We ran r2SCAN ΔSCF on an In atom (with a share of the trapped electrons; neighbours O at 2.15, 2.17, 2.18 and 2.52 Å; nearest metal In at 2.77 Å; 2.07 Å from the defect) at an O vacancy holding one H (charge -1; as H on metal; the missing O was bonded to 2 In and 1 Ga; nearest metals In at 1.4 Å, In at 2.1 Å, Ga at 2.7 Å, Ga at 3.2 Å and Zn at 3.2 Å) in amorphous InGaZnO4 with a low mass density of 5.53 g cm⁻³ (remark: not checked against measurements; a learned potential made the glass; it may ionize in a larger cell; metals trap two of the electrons, and in HSE06 such forms are almost never as stable as charge +1; without the cell's charged background, about 0.2 eV higher per unit of positive charge) and found that its core-level In 3d binding-energy shift (relative to its element's mean in the defect-free film) is -0.53 eV.